Computed values

the gas-phase dissociative ionization e⁻ + BiI2 → BiI⁺ + I + 2 e⁻
functional: CCSD(T)//ωB97X-D3(BJ)
remark: not checked against measurements
thermochemical threshold energy at 0 K: 9.34 eV